GGA-PBEsol gives the (001) surface of ErPdGa (Pnma) (3.8 Å film) a near-Fermi-level density of states (DOS, window half-width ≈ 0.2 eV) of 2.982 states/eV per atom and a largest local magnetic moment (spin contribution) of 2.407 μ_B.
GGA-PBEsol gives a (100) film of Ru<sub>5</sub>Rh (t<sub>film</sub> ≈ 12 Å, surface ∥ parent {10-11}_hex, Ag replacing the outermost Ru) a near-Fermi-level density of states (DOS, window half-width ≈ 0.2 eV) of 1.065 states/eV per atom.
r²SCAN gives tetragonal MgCu<sub>4</sub>P<sub>2</sub>(001) surface (P4<sub>2</sub>/mnm) (5.6 Å thick film) a near-Fermi-level density of states (DOS, window half-width ≈ 0.2 eV) of 0.263 states/eV per atom.
r²SCAN predicts that tetragonal Mo<sub>2</sub>Pd<sub>3</sub>(101) surface (I4/mmm) (8.1 Å thick film) has a near-Fermi-level density of states (DOS, window half-width ≈ 0.2 eV) of 0.981 states/eV per atom.
r²SCAN gives tetragonal BaRuPF(101) surface (P4/nmm) (11.2 Å thick film) a near-Fermi-level density of states (DOS, window half-width ≈ 0.2 eV) of 0.291 states/eV per atom.
HSE06 gives orthorhombic HfMoGe(001) surface (Pnma) (4.1 Å thick film) a near-Fermi-level density of states (DOS, window half-width ≈ 0.2 eV) of 0.681 states/eV per atom.
r²SCAN predicts that tetragonal Sc<sub>4</sub>AuGa<sub>3</sub>(110) surface (P4/mmm) (7.1 Å thick film) (remark: doubtful) has a near-Fermi-level density of states (DOS, window half-width ≈ 0.2 eV) of 0.856 states/eV per atom.
vdW-DF3-opt1 predicts that monoclinic Sn<sub>3</sub>Te<sub>2</sub>S<sub>2</sub> (C2/m) has a near-Fermi-level density of states (DOS, window half-width ≈ 0.2 eV) of 0.406 states/eV per atom.
r²SCAN gives tetragonal SrAg<sub>2</sub>Bi<sub>2</sub> (P4/nmm) a near-Fermi-level density of states (DOS, window half-width ≈ 0.2 eV) of 0.261 states/eV per atom.
BEEF-vdW gives orthorhombic Bi<sub>2</sub>InSbTe<sub>6</sub>(010) surface (Imm2) (12.7 Å thick film) a near-Fermi-level density of states (DOS, window half-width ≈ 0.2 eV) of 0.513 states/eV per atom.
GGA-PBEsol gives Pb2CGe (R3m) a near-Fermi-level density of states (DOS, window half-width ≈ 0.2 eV) of 0.259 states/eV per atom and a mean Fermi speed of 5.694 10⁵ m/s.
r²SCAN predicts that orthorhombic CaAuGa (Imm2) has a near-Fermi-level density of states (DOS, window half-width ≈ 0.2 eV) of 0.459 states/eV per atom.
N12 predicts that tetragonal Hf<sub>2</sub>Zr<sub>3</sub>C<sub>2</sub>N<sub>3</sub>(110) surface (I4/mmm) (9.2 Å thick film) has a near-Fermi-level density of states (DOS, window half-width ≈ 0.2 eV) of 0.209 states/eV per atom.
HSE06 predicts that the (110) surface of Ag4Cu (P4/mmm) (8.1 Å film) (remark: doubtful) has a near-Fermi-level density of states (DOS, window half-width ≈ 0.2 eV) of 0.228 states/eV per atom.
HISS gives monoclinic Pd<sub>2</sub>Au<sub>5</sub>Ag<sub>2</sub>(100) surface (C2/m) (8.5 Å thick film) a near-Fermi-level density of states (DOS, window half-width ≈ 0.2 eV) of 0.188 states/eV per atom.
GGA-PBEsol gives Pd3Zn2Al2 (R-3m) a near-Fermi-level density of states (DOS, window half-width ≈ 0.2 eV) of 0.256 states/eV per atom.